Relaxed structures from a DFT study of the reaction CoCp(CO)2* → Co(cyclo[CCHCHCHCH])(CO)2* + H* on Si-terminated CoSi2(111) precovered with 6.1 I per nm²

They can include metastable forms and reference structures, such as a clean host or a free molecule. Learned potentials proposed many of the starting structures, and made any amorphous part.

A slab (Co48I9Si96), relaxed in rev-vdW-DF2 with the first 72 atoms held:
153
Lattice="13.1029 0 0 -6.5515 11.3475 0 0 0 30" pbc="T T F"
Si 4.368 0 6
Si 10.919 0 6
Si 1.092 1.891 6
Si 7.643 1.891 6
Si -2.184 3.783 6
Si 4.368 3.783 6
Si 1.092 5.674 6
Si 7.643 5.674 6
Si -2.184 7.565 6
Si 4.368 7.565 6
Si -5.46 9.456 6
Si 1.092 9.456 6
Co 2.184 0 6.772
Co 8.735 0 6.772
Co -1.092 1.891 6.772
Co 5.46 1.891 6.772
Co 2.184 3.783 6.772
Co 8.735 3.783 6.772
Co -1.092 5.674 6.772
Co 5.459 5.674 6.772
Co -4.368 7.565 6.772
Co 2.184 7.565 6.772
Co -1.092 9.456 6.772
Co 5.459 9.456 6.772
Si 0 0 7.544
Si 6.551 0 7.544
Si 3.276 1.891 7.544
Si 9.827 1.891 7.544
Si 0 3.783 7.544
Si 6.551 3.783 7.544
Si -3.276 5.674 7.544
Si 3.276 5.674 7.544
Si 0 7.565 7.544
Si 6.551 7.565 7.544
Si -3.276 9.456 7.544
Si 3.276 9.456 7.544
Si 2.184 0 9.088
Si 8.735 0 9.088
Si -1.092 1.891 9.088
Si 5.46 1.891 9.088
Si 2.184 3.783 9.088
Si 8.735 3.783 9.088
Si -1.092 5.674 9.088
Si 5.459 5.674 9.088
Si -4.368 7.565 9.088
Si 2.184 7.565 9.088
Si -1.092 9.456 9.088
Si 5.459 9.456 9.088
Co 0 0 9.861
Co 6.551 0 9.861
Co 3.276 1.891 9.861
Co 9.827 1.891 9.861
Co 0 3.783 9.861
Co 6.551 3.783 9.861
Co -3.276 5.674 9.861
Co 3.276 5.674 9.861
Co 0 7.565 9.861
Co 6.551 7.565 9.861
Co -3.276 9.456 9.861
Co 3.276 9.456 9.861
Si 4.368 0 10.633
Si 10.919 0 10.633
Si 1.092 1.891 10.633
Si 7.643 1.891 10.633
Si -2.184 3.783 10.633
Si 4.368 3.783 10.633
Si 1.092 5.674 10.633
Si 7.643 5.674 10.633
Si -2.184 7.565 10.633
Si 4.368 7.565 10.633
Si -5.46 9.456 10.633
Si 1.092 9.456 10.633
Si 0.03 0.007 12.169
Si 6.549 0.01 12.167
Si 3.271 1.907 12.172
Si 9.845 1.896 12.168
Si -0.001 3.778 12.176
Si 6.543 3.798 12.171
Si 3.267 5.693 12.169
Si 9.809 5.652 12.171
Si -0.009 7.551 12.171
Si 6.558 7.566 12.175
Si -3.284 9.445 12.169
Si 3.296 9.461 12.171
Co 4.353 0 12.92
Co 10.955 0.009 12.94
Co 7.656 1.908 12.918
Co 4.354 3.81 12.95
Co -2.204 7.541 12.941
Co 1.098 9.453 12.901
Co 1.106 1.899 13
Co 10.914 3.777 12.99
Co 1.085 5.674 12.976
Co 7.633 5.668 12.999
Co 4.374 7.574 12.976
Co -5.448 9.46 12.99
Si 8.747 0 13.643
Si 5.459 1.9 13.647
Si -1.091 9.448 13.643
Si 2.197 0.002 13.742
Si -1.076 1.895 13.732
Si 2.185 3.8 13.743
Si 8.729 3.775 13.741
Si -1.1 5.665 13.717
Si 5.446 5.684 13.742
Si 2.18 7.576 13.698
Si 8.726 7.555 13.73
Si 5.474 9.461 13.718
Si 7.646 1.859 15.184
Si 4.375 3.76 15.219
Si 1.072 5.688 15.249
Si -2.199 7.545 15.2
Si 4.356 7.586 15.249
Si 1.074 9.476 15.171
Si -2.163 11.325 15.186
Si 4.384 11.345 15.198
Si 1.142 1.876 15.277
Si 10.902 3.746 15.266
Si 7.623 5.62 15.277
Si -5.427 9.45 15.266
Co 5.479 1.85 15.941
Co -1.087 9.45 15.946
Co 2.179 11.335 15.947
Co 2.154 7.605 16.041
Co 2.208 0.013 16.136
Co -1.102 1.911 16.102
Co 2.192 3.81 16.131
Co 8.705 3.764 16.134
Co -1.122 5.703 16.079
Co 5.422 5.677 16.13
Co 8.714 7.581 16.102
Co 5.441 9.492 16.081
Si 0.02 0.008 16.559
Si 9.788 1.803 16.586
Si 3.39 1.883 16.62
Si 6.496 3.679 16.616
Si 0.001 3.798 16.553
Si 3.244 5.72 16.556
Si 9.803 5.657 16.556
Si -0.051 7.647 16.562
Si 6.53 7.568 16.552
Si -3.184 9.44 16.588
Si 3.222 9.536 16.564
Si 0.001 11.337 16.63
I 12.264 1.221 18.694
I 8.883 2.975 18.725
I 2.544 3.201 18.73
I -0.77 5.074 18.693
I 5.768 5.061 18.728
I -3.929 7.002 18.693
I 2.314 7.317 18.703
I 5.801 8.866 18.695
I -3.761 10.808 18.726
